Computed values

ScAl7N8 in Cm, Pd on Al's site, an ordered alloy, on the 2a site with 4 N neighbours at a mean 1.91 Å | r²SCAN | Q_Bader(Pd), q = +2: 1.01 e | Q_Bader(Pd), q = -1: 0.52 e | Q_Bader(Pd), q = -2: 0.18 e | Q_Bader(Pd), q = -3: -0.29 e
Si-O bond cleavage in Si(C(CH3)3)(OH)2-OSiH3 by HF plus H3O⁺ in aqueous solution (low-k film or silane monolayer cluster model), 3 further explicit waters, etchant at 1 mol/L, its parts already together, associative path | LC-ωPBE-D3(BJ)/SMD//B3LYP-D4 (remark: this method missed its lab check; the change with temperature is unreliable) | lg(k/s⁻¹) per bond from Eyring theory at 80 °C and c(preassociated etchant) = 1 mol/L: -0.7
HfZrO4 in Pc, N on O's site next to Sc on Hf's site, polar orthorhombic phase, Hf and Zr in alternate (001) planes, charge +1, spin 1/2, on the O site with 2 Hf and 1 Zr at a mean 2.11 Å, about C1 symmetry, nucleus: Hf with 7 O at 2.08 to 2.29 Å, 3.1 Å from the atom with the most spin | PBEsol on HSE06 geometries | atomic spin population (Voronoi partitioning): 0.011 electrons
wurtzite gallium mononitride in P63mc, No. 186, silver at the gallium position, charge +1, spin 3/2, about C3v symmetry, nucleus: N with 4 Ga at 1.93 to 1.96 Å, 4.93 Å from the atom with the most spin, mean of 6 alike | HSE06 | a_iso(¹⁴N): 0.92 MHz | nitrogen-14 anisotropic hyperfine parameter (A∥ − a)/2: 0.66 MHz | ¹⁴N nuclear quadrupole coupling constant: 0.17 MHz | nuclear quadrupole coupling asymmetry η: 0.38 | atomic spin population (Voronoi partitioning): 0.034 electrons | s-projected spin magnetization within the atom's PAW sphere: 0.002 electrons